La3Rh4Sn13 (Pm-3n), (110) surface, ending in half a plane of Rh2Sn over 3 Sn by DFT-r2SCAN => electron work function 4.11 eV
rhombohedral InCr3VTe8 (R3m), (0001) face, outermost layer In, subsurface 4 Te by r²SCAN+rVV10 => electron work function 5.41 eV
orthorhombic BiAsSe (Pnma), (210) face, outermost layer BiAsSe, subsurface BiAsSe by r²SCAN+rVV10 => electron work function 3.84 eV
cubic Ni2ZrAl (Fm-3m), (100) face, outermost layer ZrAl, subsurface 2 Ni by DFT-r2SCAN => electron work function 3.82 eV